Calculated properties

BEEF-vdW on rescaled rev-vdW-DF2 geometries predicts that the Pt_Rh defect 1.8 Å below the Rh(100) surface (remark: the same calculation in rev-vdW-DF2 missed its lab check on pure metals) has a Pt_Rh defect formation energy with chemical potentials from solid Pt and solid Rh of 0.02 eV and an impurity segregation energy, E(this site) − E(same site type 3.7 Å deep) of 0.06 eV. HSE06 predicts that single O adatom on a freestanding 1T-PtSe2 monolayer (remark: not checked against measurements) has a binding energy of the free neutral atom to the sheet (positive if bound) of 3.00 eV. r2SCAN+rVV10 gives the reaction SiH3* + H* → SiH2* + H2(g) (elimination from an adsorbed fragment; the group's H leaves with the other site's H) at the two atoms of one dimer (Ge-SiH3 and Ge-H) on H/Si(001)-(2×1), H-covered everywhere but the reaction site (2.36 nm² supercell) (remark: not checked against measurements; a spin crossing wasn't calculated; a structure isn't fully relaxed; the path's product lies well above the lowest) a ΔE‡_rev (adsorbed products) of 0.10 eV. r2SCAN-D4//ωB97X-D3(BJ) gives the gas-phase dissociative ionization e⁻ + Ti(NEt2)2 → Ti(NEt2)⁺ (rearranged) + NEt2 + 2 e⁻ (remark: not checked against measurements) a thermodynamic threshold (T = 0 K) of 9.02 eV. RPBE//r2SCAN+rVV10 predicts that the removal of one surface atom as TaF5(g) on rearranged form of amorphous Ta2O5 with OH, after adsorbing 6.3 HF per nm² (1.27 nm² cell) (remark: not checked against measurements; a rebuilt layer, which a real surface needn't reach; an upper bound; one patch of a glass that a learned potential made) has an E_removal (easiest site found, any ligands from the surface) of 3.78 eV. HSE06 gives La4C2Cl5 [Immm] (r2SCAN structure, axes a < b < c) (remark: without dispersion, so weakly bound layers or chains may lie too far apart) a ρλ along the a axis at constant λ of 24.4 ×10⁻¹⁶ Ω m², a product of bulk resistivity and electron mean free path for current along b, with constant mean free path of 267 ×10⁻¹⁶ Ω m², a product of bulk resistivity and electron mean free path for current along c, with constant mean free path of 3680 ×10⁻¹⁶ Ω m² and a product of bulk resistivity and electron mean free path ρ_0λ (constant λ, conductivity averaged over directions) of 66.7 ×10⁻¹⁶ Ω m². HSE06-D3(BJ)//r2SCAN+rVV10 gives the reaction O-H* + ZrCl4 → O-ZrCl3* + HCl (first ligand exchange) on OH-functionalized Si(100)-(2×1) with one OH/H pair on each dimer, identically oriented throughout the row (cell area 1.18 nm²) (remark: r2SCAN+rVV10 missed its lab check on barriers) an E_a (from the adsorbed state) of 0.71 eV, an energy of the transition state with respect to the infinitely separated reactants of -0.66 eV, a ΔE‡_rev (adsorbed products → TS) of 0.14 eV and a largest energy rise from any state to any later state along the reaction coordinate, including product desorption of 0.72 eV. r2SCAN gives an O atom (bonded to 1 In, 1 Ga and 1 Zn; 3.40 Å from the defect) at an O vacancy holding one H (charge -1; as H on metal; the missing O was bonded to 1 In, 1 Ga and 1 Zn; nearest metals In at 2.2 Å, In at 2.6 Å, Ga at 3.3 Å, Zn at 3.6 Å and Ga at 3.8 Å) in amorphous In-Ga-Zn oxide (In:Ga:Zn = 2:1:1) (remark: such values missed their lab check; a learned potential made the glass; it may ionize in a larger cell; metals trap two of the electrons, and in HSE06 such forms are almost never as stable as charge +1; includes a lasting rearrangement of the glass) a ¹⁷O C_Q of 3.92 MHz and a quadrupole asymmetry parameter η of 0.44. RPBE at r2SCAN's lattice predicts that a substitutional Ga impurity at the Al site complexed with interstitial O in α-aluminium oxide [R-3c] (charge 0, C1 symmetry, local vibrational mode: the only one, mainly a stretch of O-O) (remark: its lab check passed, but had no case like this) has a harmonic wavenumber of 979 cm^-1. rev-vdW-DF2 predicts that SiClCH3 dissociation into CH3 and SiCl on the Si-terminated (011) surface of IrSi (lattice axes b < a < c) (remark: this method missed its lab check) has an activation barrier relative to the adsorbed reactant of 0.97 eV. r2SCAN on HSE06 geometries gives a vacancy of O in HfO2 [Pca21] (charge -1, spin 1/2, on the O site with 4 Hf at a mean 2.18 Å, about C1 symmetry, nucleus: Hf with 6 O at 2.10 to 2.22 Å, 3.31 Å from the atom with the most spin) (remark: the electron may be partly the host's own) a Voronoi spin population of the atom of 0.167 electrons. r2SCAN predicts that an excess fluorine atom in a-WN (in one cell, at the most stable site, with nearby atoms W 2.05, W 2.10, N 2.38 Å away) (remark: a learned potential made the glass) has a Bader charge on F of -0.72 e, a partial atomic volume Ω_F (rough estimate) of 3.7 Å3 and a maximum host-atom displacement (W atom) of 0.51 angstrom. HSE06 on r2SCAN+rVV10 geometries gives antipolar orthorhombic (Pbca) Hf0.5Zr0.5O2 with In on 6.25% of the cation sites and Ta on 6.25% of the cation sites (stress-free, one quasi-random Hf14Zr14In2Ta2O64 cell) (remark: not checked against measurements) a shift of the highest occupied level from its position in the polar Pca2_1 phase, using anion alignment of -0.11 eV and a CBM relative to the polar Pca21 phase's CBM, anion-aligned of -0.11 eV. transition-state theory on r2SCAN+rVV10 predicts that a single Ir adatom at an A step (with a square microfacet), with Cu in every second site of its edge, of Ir(111) (remark: this method missed its lab check on barriers; the added element's arrangement is assumed; the prefactor is assumed, and may be tenfold off) has a k_ex,down per path (T = 25 °C) of 9.8e+06 s⁻¹, a k_ex,down per path (T = 100 °C) of 1.2e+08 s⁻¹, a k_ex,down per path (T = 250 °C) of 2.2e+09 s⁻¹ and a k_ex,down per path (T = 400 °C) of 1.1e+10 s⁻¹. r2SCAN with HSE06 band edges predicts that a substitutional vanadium impurity at the Si site in α-trisilicon tetranitride (6c site, 4 nitrogen neighbours, average distance 1.74 Å, chemical potentials fixed at the pure-element values) (remark: not checked against measurements) has a midgap formation energy of 1.56 eV and a lowest-formation-energy charge state at midgap of 0.00 e. LDA on r2SCAN+rVV10 geometries predicts that an m-ZrO2 (001) slab in vacuum (P21/c, 6 cation layers) (1 H2O adsorbed on each surface per 27 Å² cell) (remark: not checked against measurements) has a total energy referenced to the bulk monoclinic (P21/c) crystal and isolated H2O molecules at T = 0 K of 99.6 meV per cation.